Calculated properties

Crystal; Symmetry; System; Method; Cohesive energy [eV atom⁻¹]; measured
cubic Laves phase Co2Hf; -; -; r²SCAN+rVV10; 5.84; -
cubic perovskite Cl3MnTl; -; -; r²SCAN+rVV10; 3.47; -
tetragonal BH4K; -; -; r2SCAN; 3.19; -
barium mercury sulfide (BaHgS2); No. 26; -; r2SCAN; 3.49; -
rock-salt BaS; No. 225; r2SCAN+rVV10 optimized structure; AFQMC; 4.90; cohesive energy 226 kcal/mol, or 4.9 eV per atom (298 K)
TaMn2; P63/mmc; -; r2SCAN; 4.88; -
zero-dimensional perovskite Br6Cs4Pb; -; -; r²SCAN+rVV10; 3.18; -
BaIn2O4; P21/c; -; r2SCAN; 4.73; -
CeClO4W; No. 7; -; r2SCAN; 6.36; -
B2Mg3O6; No. 58; -; r2SCAN; 6.03; -
cubic Ag3O4P; -; -; r²SCAN+rVV10; 4.30; -
manganese iodide (MnI2); No. 164; -; r²SCAN+rVV10; 2.94; cohesive energy 175 kcal/mol (CdI2 type)